First-principles data

* AuZnRbS2 [No. 67]: r²SCAN (remark: without LO-TO splitting) highest-frequency Γ mode without LO–TO splitting 335 cm-1
* AlBN2 [P3m1], at 2 GPa: TM theoretical bandgap energy 4.10 eV
* BiCa2SbO6 [No. 146]: DD-RSH-CAM theoretical bandgap energy 4.62 eV
* AlBiSbInO6 [No. 146], at 2 GPa: r²SCAN theoretical bandgap energy 3.42 eV
* Ta3NbC2N2 [Pmm2]: rVV10 DOS near E_F (about ±0.2 eV) 0.562 states/eV per atom
* PtSiP2 [No. 115], on the lattice of NiSiP2: HSE theoretical bandgap energy 0.00 eV
* AlZn3 [No. 166]: r²SCAN ρ 6.250 g/cm3, average nearest-neighbour interatomic distance 2.693 Å, unit-cell edge length a 2.813 Å, average Zn-site bond length (12 nearest neighbors) 2.755 Å
* Zn2HgS2Se [No. 44]: M11 theoretical bandgap energy 6.20 eV